amorphous In-Ga-Zn oxide (In:Ga:Zn = 4:2:3), O atom (bonded to 2 In and 1 Ga; to 2 In, 1 Ga and 1 Zn without the defect; 2.27 Å from the defect) at an O vacancy (charge +2; the missing O was bonded to 2 In, 1 Ga and 1 Zn; nearest metals Zn at 2.0 Å, In at 2.3 Å, In at 2.4 Å, Ga at 2.5 Å and Ga at 2.7 Å) by LAK on r2SCAN geometries (remark: such values missed their lab check; a learned potential made the glass) => electric quadrupole coupling constant C_Q of the O-17 nucleus 4.77 MHz
pre-reaction complex of the gas-phase ligand exchange RuF5 + SiH2Cl2 → RuHF4 + SiHCl2F, spin quartet by r2SCAN-D4//ωB97X-D3(BJ) (remark: not checked against measurements) => relative enthalpy ΔH at 298 K (isolated reactants taken as zero) -88.2 kJ/mol
amorphous Al2O3 with 7.2 OH per nm², MoOCl4 adsorbed on a full inhibitor layer of ethanol (bound by EtOH + OH* → C2H5O* + H2O; 5.4 per nm²), less one molecule per cell,, 1.11 nm² cell by HSE06-D3(BJ)//r2SCAN+rVV10 (remark: not checked against measurements; one patch of a glass that a learned potential made; the slab has a lower form) => molecular adsorption energy (negative if bound) -0.79 eV
interstitial N at the coincidence interface of B20 CoSi(001) with Ti(0001), one solute per 1.15 nm² of interface, lattice-matched at 6:15 surface cells with a 0° twist, mismatch strain of 3.4% and -0.5% taken up by Ti by PBEsol (remark: the same calculation in r2SCAN missed its lab check; an idealized interface, with no sites tried inside the Ti; the partner has distorted; the interface was relaxed in a higher electronic state; the conductor would break within itself first) => Rice-Wang strengthening energy per solute atom (positive = strengthening, negative = embrittling), solute remaining on the CoSi surface 2.81 eV
Si(110)/SiO2 system, Si dangling bond (backed by three Si, a centre of the Pb family) near the interface, 0.9 Å into the Si from interface 1, total charge 0, reaction: Si• + H2 → Si-H + H by HSE06 (remark: one path at one site in one model; the released atom ends up bonded, not free; this method missed its lab check) => activation energy of the forward reaction 0.97 eV, activation energy of the reverse reaction 0.88 eV, reaction energy ΔE_r (E_FS − E_IS) 0.10 eV
initially bare NiAl(110), after adsorbing 26.0 H per nm², 0.92 nm² cell by r2SCAN+rVV10 (remark: a rebuilt layer, which a real surface needn't reach; from a provisional projection) => average ICOHP of the intact Al–Ni back bonds before surface modification (lifted surface Al bonded to 4 added H) -1.63 eV, ICOHP_avg of retained Al–Ni back bonds following the modification step (lifted surface Al coordinated by 4 introduced H) -1.12 eV
the gas-phase reaction HCl + SiH(NH2)3 → H2 + SiCl(NH2)3, second reactant: a molecular model of a hydride on nitride; surface modeled: silicon nitride by ωB97X-D3(BJ) => H-H distance (new bond in the first product) 0.76 Å, H-H Mayer bond order (new bond in the first product) 1.00, length of the new silicon–chlorine bond in the second reaction product 2.07 Å, Si–Cl Mayer bond order in the second product (new bond) 1.10, Hirshfeld charge on Si in the second product 0.44 e
gas-phase reaction Hf(NMe2)3(OAc) → Hf(NMe2)3 + OAc by r2SCAN-D4//PBE0-D3(BJ) (remark: not checked against measurements; the functionals disagree widely) => bond dissociation energy at 298 K (as an enthalpy) 524.7 kJ/mol
[In(C2O4)3]3- in aqueous media, octahedral, singlet, ligand bound by 6 carboxyl O; ligand, in any protonation state: oxalate by ωB97M-V/SMD//B3LYP-D4 with 12 explicit outer waters => sum of IAO charges on the outer-shell water molecules -0.61 e
pristine monoclinic HfO2(-111), surface Hf atom (bonded to 6 O, and to O of the adsorbate; 1.3 Å below the adsorbate-free surface's top heavy atom; one of 2 alike) beside intact adsorbed hexafluoroacetylacetone (enol), areal coverage of 0.76 per square nanometer by r2SCAN ΔSCF on r2SCAN+rVV10 geometries (remark: its lab check passed, but had no case like this; at best metastable, as a reacted form is lower; less sure for a transition metal in a compound) => XPS chemical shift of Hf 4f7/2 from the substrate component -0.06 eV, initial-state Hf 4f7/2 chemical shift referenced to the substrate signal -0.13 eV, core-hole screening contribution to the Hf 4f7/2 BE shift relative to the substrate signal 0.07 eV
gallium mononitride, F_i, charge 0, spin 1/2, about Cs symmetry, nucleus: N with 3 Ga at 1.88 to 1.95 Å and 1 F at 2.14 Å, with the most spin by HSE06 (remark: this charge is never the stable one) => ¹⁴N isotropic hyperfine coupling constant 32.2 MHz, dipolar hyperfine coupling T of ¹⁴N (A∥ = A_iso + 2T) 39.0 MHz, ¹⁴N nuclear quadrupole coupling constant 4.01 MHz, asymmetry parameter η 0.02, local spin population from Voronoi analysis 0.802 electrons, s-orbital spin population in the atom's PAW sphere 0.022 electrons
amorphous mixed oxide of indium, gallium and zinc in the atomic proportions 5:1:6, In atom (bonded to 5 O; to 6 O without the defect; 2.66 Å from the defect) at interstitial H (charge +1; as a hydroxyl; nearest metals In at 2.5 Å, In at 2.7 Å, In at 2.7 Å, Zn at 2.8 Å and Zn at 3.0 Å) by HSE06 on r2SCAN geometries (remark: such values missed their lab check, which had only other elements; a learned potential made the glass) => C_Q(¹¹⁵In) 339 MHz
Al3YN4 (No. 8), Cr_Y, atomically ordered alloy by r²SCAN => number of unpaired electrons in the +3 charge state 0.0, number of unpaired electrons in the +2 charge state 1, number of unpaired electrons in the +1 charge state 2, number of unpaired electrons in the 0 charge state 3, number of unpaired electrons in the -1 charge state 4, Cr site-projected magnetic moment inside the PAW augmentation sphere, defect charge +2 1.05 μ_B
gaseous triethylphosphine (PEt3), C atom (bonded to 2 H, C and P; one of 3 alike), isolated molecular species by r2SCAN+rVV10 => bond distance R(C–H) 1.09 Å, carbon–carbon bond length 1.53 Å, bond distance R(C–P) 1.85 Å
4H-SiC (P63mc) with Te on 0.781% of the Si sites (3.8×10²⁰ cm⁻³), periodic array of neutral dopants, site beside 4 C (hexagonal), at the undoped r2SCAN lattice, site symmetry 3m, no spin-orbit coupling by TASK on r2SCAN geometries (remark: not checked against measurements; another form is close in energy, and other methods may prefer it) => ratio of doped to pristine conduction band velocity where E_F would lie with one electron per dopant, corrected for the array's zone folding 0.93, retained spectral weight (unfolded conduction band, at the level for 1 electron/dopant) 89 %, projection of the conduction band onto Te atoms at the Fermi energy for one electron per dopant atom 3.1 %, host CB weight on the substitution site before doping (at E_F for one electron per dopant) 0.6 %
an isolated pair of neutral Te and Re atoms, lowest electronic state found, relative to the separate atoms by scalar-relativistic LDA (remark: not checked against measurements) => V(r = 0.4 Å) 8414.8 eV, V(r = 0.45 Å) 5825.5 eV, V(r = 0.5 Å) 4167.9 eV, V(r = 0.6 Å) 2288.8 eV, V(r = 0.7 Å) 1310.3 eV, V(r = 0.8 Å) 773.3 eV
amorphous mixed oxide of indium, gallium and zinc in the atomic proportions 1:1:2, O atom (bonded to 1 In, 1 Ga and 2 Zn; 3.98 Å from the defect) at interstitial H (charge -1; as a hydroxyl; nearest metals Zn at 2.4 Å, Zn at 2.5 Å, Zn at 2.6 Å, In at 2.8 Å and Zn at 3.1 Å) by HSE06 on r2SCAN geometries (remark: such values missed their lab check; a learned potential made the glass; it may ionize in a larger cell; metals trap two of the electrons, and in HSE06 such forms are almost never as stable as charge +1) => electric quadrupole coupling constant C_Q of the O-17 nucleus 1.62 MHz
pentatitanium trisilicide (No. 193), Au_i diffusion by r²SCAN (remark: not checked against measurements) => migration barrier E_m (∥ [001]) 0.51 eV, upper limit on the migration energy for diffusion in all three dimensions 3.56 eV, formation energy of the highest transition state for Au migration, referenced to bulk Au 1.86 eV, energy of the true interstitial relative to the lowest-energy configuration, in which it occupies a host site 0.36 eV, activation energy for migration as a true interstitial, with no stop on a host atom's site 0.15 eV
clean (0001) surface of cobalt, F atom (in F5Mo; bonded to Mo) of reacted MoF6 (split into F5Mo (on Co) and F (on Co)), areal coverage of 1.19 per square nanometer by r2SCAN+rVV10 (remark: other products may be lower) => bond distance R(F–Mo) 1.85 Å, z − z(top heavy atom of the adsorbate-free surface) 3.8 Å
tetragonal rutile tin(IV) oxide, diffusion of the N_O-Va_O complex, path: the lowest for long-range travel along one line, charge +1 by PBEsol (remark: a rival form or path lies close; not checked against measurements) => lowest eigenvalue of the saddle-point elastic dipole tensor relative to the orientation-averaged ground state (positive for lattice expansion) -9.4 eV, intermediate principal component of the activation elastic dipole, saddle point minus orientation-averaged ground state (positive if it expands the crystal) 1.8 eV, max. principal value of the migration dipole tensor, transition state minus orientational average of the ground state (> 0 for expansion) 4.7 eV
a-SiO2 slab with 4.1 surface OH per nm², reaction O-H* + MoO2Br2 → O-MoO2Br* + HBr at a full inhibitor layer of (dimethylamino)trimethylsilane (bound by SiMe3(NMe2) + H* → SiC3H9* + C2H7N; 2.8 per nm²), 1.45 nm² supercell by optB88-vdW//r2SCAN+rVV10 (remark: not checked against measurements; one patch of a glass that a learned potential made; the slab has a lower form) => apparent barrier (transition state vs. separated reactants) 0.84 eV, E_TS − E_IS, with the adsorbed state as initial state (IS) 1.43 eV, ΔE_TS = E_TS(with inhibitor) − E_TS(without inhibitor), best site on each surface 0.84 eV, reaction energy to the adsorbed products, relative to the separated reactants 0.08 eV, reaction energy to the fully separated products, referenced to the separated reactants 0.39 eV
bixbyite diindium trioxide (No. 206), (N_O + Si_In) complex, charge +1, spin 1/2, on the In site with 6 O at a mean 2.19 Å, about C1 symmetry, nucleus: O with 4 In at 2.16 to 2.18 Å, 2.77 Å from the atom with the most spin by HSE06 (remark: this charge is never the stable one) => smallest-magnitude principal value of the ¹⁷O hyperfine tensor -4.02 MHz, oxygen-17 hyperfine interaction tensor eigenvalue with the middle absolute value -4.57 MHz, ¹⁷O A-tensor eigenvalue of largest magnitude -18.0 MHz, core-polarisation term of the isotropic ¹⁷O HFCC 3.37 MHz
surface reaction cyclo[C(CH)CCHCHCH](ads) → cyclo[C(CH)CCCHCH](ads) + H(ads) on IrSi(011) (Si termination, b < a < c setting) by optB88-vdW//rev-vdW-DF2 (remark: the same calculation in rev-vdW-DF2 missed its lab check) => activation barrier relative to the adsorbed reactant 1.20 eV
interstitial chlorine in amorphous indium gallium zinc oxide (In:Ga:Zn = 2:3:1), E_F = E_CBM, with respect to ½Cl2, site geometry at charge -1: chloride ion, d(Cl–In) = 2.47 and 2.67 Å by DD-PBE0 (remark: a learned potential made the glass; not checked against measurements; one site in one model) => formation energy in charge state -1 -0.88 eV
β-Si3N4(0001) with 6.0 F and 6.0 NH per nm², recoil ejection of NH from the surface, kick along the outward normal to the group NH as a whole, which has 2 N-Si bonds to the surface and whose N lies 1.32 Å below the highest atom, 1.50 nm² cell at 0 K, one trajectory after a recoil of 12.06 eV by r2SCAN molecular dynamics => magnetic moment summed over the atomic spheres of the NH at 65.06 fs 1.24 μ_B, magnetic moment summed over the atomic spheres of the NH at 84.9 fs 1.26 μ_B, magnetic moment summed over the atomic spheres of the NH at 105.01 fs 1.27 μ_B
substitutional P at a site 3.6 Å below the Cu(100) surface by rev-vdW-DF2 => P z-coordinate relative to the top atoms of the clean slab (positive towards vacuum) -3.57 Å, Δr(P) relative to the lattice site 0.01 Å, P–Cu nearest-neighbour distance 2.54 Å, AIM atomic charge q_P -0.43 e, largest atomic displacement in the host lattice 0.05 Å
gaseous SeO2Cl, name: chlorodioxoselenium by r2SCAN-D4//ωB97X-D3(BJ) (remark: this method's mean absolute error is over its lab check's limit) => EA_ad 4.29 eV
gaseous Bi(NH2)3, name: triamidobismuth by ωB97M-V//ωB97X-D3(BJ) (remark: the ion is at best metastable) => Bi-centred 6p character of the orbital holding the additional electron in the structurally relaxed anion 67 %, N-centred 2p character of the orbital holding the additional electron in the structurally relaxed anion 28 %, root-mean-square orbital radius r_rms of the excess electron (relaxed anion) 2.3 Å
H3O⁺-assisted cleavage of the Y–O bond by HF in water for the Y(OH)2(H2O)-OY(OH)2(H2O) cluster model of Y2O3, extra explicit H2O: 3, etchant: 1 mol/L, preassociated, pathway: metal binds incoming ligand first by PBE0-D3(BJ)/SMD//B3LYP-D4 (remark: this method missed its lab check; in ωB97M-V/SMD it lies below a neighboring minimum, so is no barrier from that side; includes the metal's uptake of water; the metal may hold too few waters; forms with a further bridge, which can be much lower, were left out) => G_rel of the 3rd TS (Y-O bond-breaking step, T = 25 °C, zero at isolated reactants) -141.1 kJ/mol
Ru(EtCp)2 adsorbed on bare Cu2O(111), molecular adsorption, coverage 0.81 nm⁻² by ωB97M-V//r2SCAN+rVV10 (remark: not checked against measurements; the surface is metastable, as it has a lower form) => adsorption energy (negative if bound) -1.78 eV
amorphous form of InGaZnO4, O atom (bonded to 1 In, 1 Ga and 2 Zn; 2.70 Å from the defect) at an O vacancy holding one H (charge +1; as H on metal; the missing O was bonded to 1 In and 2 Zn; nearest metals Zn at 2.0 Å, In at 2.1 Å, Zn at 2.3 Å, Ga at 2.8 Å and Ga at 3.0 Å) by r²SCAN (remark: not checked against measurements; a learned potential made the glass; without the cell's charged background, about 0.2 eV higher per unit of positive charge; with the core hole its sign may differ) => initial-state contribution to the O 1s binding energy shift from the average over O atoms in the defect-free film 0.40 eV, initial-state O 1s core-level binding energy shift relative to the same atom in the defect-free structure 0.18 eV
cubic rocksalt (B1) GaN doped with hafnium on 6.25% of the cation sites, charge-balanced by vacancies on 2.08% of the cation sites, fully relaxed, single Ga44Hf3N48 SQS by r²SCAN (remark: the same calculation in r2SCAN+rVV10 missed its lab check) => relative energy with respect to the wurtzite phase 773.8 meV per formula unit